Compound; Space group; Functional; States at the Fermi level [per eV per atom]
La₄Pd₃Sn; Pmm2, no. 25; DFT-r2SCAN; 0.67